Calculated properties

Sr<sub>2</sub>ScTaS<sub>6</sub> in #14 / HSE / computed energy band gap: 1.73 eV